First-principles data

Formula & Symmetry & Case & observed & Theory & Remark & Result \\
\hline
Pd7In & - & (100) film, about 8 Å thick, with Al for the outermost In & - & DFT (r2SCAN) & - & DOS within ~0.2 eV of EF 1.183 states/eV per atom \\
magnesium boron nitride (Mg₃BN₃) & P4/mmm, #123 & substitutional mercury impurity at the boron site (HgB), 1 in 8 & - & AM05 & doubtful: it includes the strain energy of another functional's geometry & energy of substitution 4.46 eV \\
BaCuGa₂ & Cmcm, #63 & - & - & MACE-MPA-0 (machine-learned potential) & - & mean atomic volume 23.4 Å3/atom \\
Ca₂AgCu₂(010) slab & C2/c, #15 & 8.4 Å film & - & HSEsol & - & DOS within ~0.2 eV of EF 0.438 states/eV per atom \\
InGa₇P₅As₃ & Pm, #6 & substitutional tin impurity at the gallium site (SnGa) (site 2 of 7), 1 in 28 & - & r2SCAN+D3(BJ) & doubtful & energy of substitution 1.80 eV \\
CaLa₂Zn(001) slab & Immm, #71 & 12.3 Å film & - & DFT (r2SCAN) & - & surface formation energy 0.98 J m-2 \\
Mg₂Ir₅B₂Ge & P4/mbm, #127 & substitutional phosphorus impurity at the boron site (PB), 1 in 8 & - & DFT (r2SCAN) & doubtful & energy of substitution 1.11 eV \\
Sn₃GeSSe₇ & Cm, #8 & substitutional tellurium impurity at the selenium site (TeSe) (site 6 of 7), 1 in 21 & - & mBEEF & doubtful: it includes the strain energy of another functional's geometry & energy of substitution 0.44 eV \\
perovskite cesium calcium hydride & - & neutral vacant hydrogen site (VH), 40-atom cell & - & r2SCAN+D4 & - & net μ_spin per cell 1 μB; highest spin magnetic moment among all atomic sites 0.049 μB \\
CaNbB₄(112̄0) slab & P6/mmm, #191 & 4.6 Å film & - & HSE12s & - & vacuum work function 3.60 eV \\
InGa4As2Sb3 & I-4m2 & Te substituting for Sb (next to 4 Ga), 1 in 15 & - & DFT (r2SCAN) & doubtful & energy of substitution -0.04 eV \\
TiNbSe & P4/nmm, #129 & - & - & MS-B86bl & - & DOS within ~0.2 eV of EF 0.593 states/eV per atom \\
Ca₄Cu₃Zn & Pmm2, #25 & neutral carbon interstitial defect (Cᵢ), 32-atom cell & - & DFT (PBEsol) & - & DOS within ~0.4 eV of EF 0.578 states/eV per atom \\
In₂Al₂AsSb₃(010) slab & P1, #1 & 8.8 Å film & - & DFT (PBEsol) & - & surface formation energy 0.50 J m-2 \\
SrCaAg(001) slab & C2/m, #12 & 14.5 Å film & - & hybrid DFT (HSE06) & doubtful: it includes the strain energy of another functional's geometry & surface formation energy 0.53 J m-2 \\
Sc4InC2S & P-6m2 & (11-20) surface, 8.4 Å film & - & DFT (LDA) & doubtful: it includes the strain energy of another functional's geometry & surface formation energy 1.72 J m-2 \\
PdIn6 & P4/mmm & neutral Pd-on-In antisite (site 3 of 3), 28-atom cell, Pd-rich & - & DFT (PBEsol) & - & E_f -0.63 eV \\
La₂Pd₃InSi₄ & P4̄m2, #115 & neutral indium antisite on the silicon site (InSi) (site 2 of 3), 30-atom cell & - & DFT (r2SCAN) & - & average outward displacement of the defect's nearest neighbors 0.160 Å; largest atomic shift in the host crystal 0.160 Å \\
β-dichromium nitride(101̄0) slab & P3̄1m, #162 & 12.3 Å film & Cr2N (P-31m): work function 3.45 eV (film, ion-plasma coating, glow-discharge cleaned, contact potential difference) & hybrid DFT (HSE06) & - & vacuum work function 4.32 eV \\
Ti3Sb & I4/mcm & (101) surface, 7.0 Å film & - & MS-PBEl & - & DOS within ~0.2 eV of EF 1.083 states/eV per atom \\
LuScTa₂O₈ & P2, #3 & - & - & DFT (PBEsol) & - & calculated energy band gap 4.06 eV \\
Tl₂PdCl₃Br & Amm2, #38 & substitutional cadmium impurity at the thallium site (CdTl), 1 in 8 & - & PET-OMAD-S (machine-learned potential) & - & energy of substitution 0.64 eV \\
Ti₂Pt₂GaSb & I4̄2d, #122 & - & - & PET-OMat-S+D3(BJ) (machine-learned potential) & - & mean atomic volume 18.4 Å3/atom \\
Sc₃AsS₂ & C2/m, #12 & - & - & PET-OMAD-S (machine-learned potential) & - & mean atomic volume 18.0 Å3/atom \\